## ordered Ga0.5Al0.5Bi (P3m1)
PBE results
remark: without LO-TO splitting
ω_max(Γ): 278 cm⁻¹